Computed values

Task: estimate the PBEsol result for the band of the antisymmetric N-C stretch of CH3 bonded to N (mixed with the rock of CH3 bonded to N; the 2nd highest in wavenumber of 3 such; one mode per cell) at the reacting site after the step HfCp(NMe2)3 → Hf(C5H5)(NMe2)2* + NMe2* on pristine Si(100) in the p(2×2) asymmetric-dimer structure (supercell cross-section 1.2 nm²) (remark: the product may have lower forms).
Answer: harmonic wavenumber 1153 cm-1

Task: estimate the rev-vdW-DF2 result for the band of the Hf-Cl stretch of Cl bonded to Hf (2 modes per cell) at the reacting site after the step O-HfCl3* + H2Se → O-HfCl2(SeH)* + HCl (earlier: HfCl4 binds at O-H and loses Cl as HCl) on hydroxylated (101) face of α-cristobalite SiO₂ with 4.9 OH nm⁻² present as single silanols (supercell cross-section 1.6 nm²) (remark: such values missed their lab check in r2SCAN+rVV10; the product may have lower forms; less sure, as it couples to atoms that were held).
Answer: harmonic wavenumber (intensity-weighted mean) 350 cm-1

Task: estimate the PBEsol result for the band of the up-and-down vibration of H bonded to three Ru (one mode per cell) at the reacting site after the step NMe2* → MeN=CH2* + H* (earlier: NMe2 is adsorbed alone) on bare ruthenium (0001) substrate (supercell cross-section 1.0 nm²) (remark: such values missed their lab check in r2SCAN+rVV10; the product may have lower forms).
Answer: harmonic wavenumber 1188 cm-1

Task: estimate the rev-vdW-DF2 result for the band of the Ga-N stretch of N bonded to three Ga and Hf (mixed with the symmetric Hf-N stretch of N bonded to three Ga and Hf; the higher in wavenumber of 2 such; one mode per cell) at the reacting site after the step HfCl4 → HfCl3* + Cl* on bare GaN(10-10) (1.0 nm² cell) (remark: the product may have lower forms).
Answer: harmonic wavenumber 504 cm-1